Simulation summary

With the bands' velocities (r2SCAN, with PBEsol's spin-orbit correction), we obtain for ZrSi2-type hafnium digermanide a plasma energy in r2SCAN of 3.58 eV.

With DFT-HSE06, we obtain for AgZn$_2$InS$_4$ (silver zinc indium sulfide) [I$\bar{4}$] a magnetic moment of 0.0 μB/atom.

With DFT-r2SCAN, we obtain for Sr$_2$GdIrO$_6$ (strontium gadolinium iridium oxide) [C2/m] a density of 7.36 g/cm³, an energy above competing phases of 5 meV/atom and a cohesive energy of 5.73 eV/atom.

Calculations on CaAlSiO$_4$F [C2/c] with DFT-HSE06 yield a calculated least direct gap of 7.27 eV.

Calculations on intermetallic Ba$_2$Au$_{17}$ [R$\bar{3}$m] with DFT-r2SCAN yield a formation energy of -0.3 eV/atom.

With DFT-r2SCAN, we obtain for K2ZnH4 [Pnma] a shear modulus of 13 GPa and a Young's modulus of 32 GPa.

Calculations on K$_2$BaO$_2$ (potassium barium oxide) [P$\bar{3}$m1] with DFT-r2SCAN yield a formation energy of -1.8 eV/atom.

Calculations on Cs$_2$BeO$_2$ (cesium beryllium oxide) [P2$_1$/c] with DFT-r2SCAN yield a density-of-states mass of the electrons of 0.42 mₑ, a density-of-states mass of the holes of 9.29 mₑ, an electrons' least distance to the next band, among the states near their edge of 0.92 eV, an electron mass in the lightest direction of 0.39 mₑ, an electron mass in the heaviest direction of 0.45 mₑ and a distance from the electrons' edge to the other spin's of 0.00 eV.

With DFT-HSE06, we obtain for Li$_8$TaNb$_7$O$_{24}$ (lithium tantalum niobium oxide) [R3] a volume of 11 Å³/atom.

With r2SCAN+rVV10, we obtain for Na3BS3 [C2/c] a magnetic moment of 0.0 μB/atom.

Calculations on CsK(ClO$_4$)$_2$ [P2$_1$/m] with r2SCANh yield a magnetic moment of 0.0 μB/atom.

With r2SCAN+rVV10, we obtain for Cu$_2$MgSnS$_4$ (copper magnesium tin sulfide) [I$\bar{4}$] a volume of 20 Å³/atom.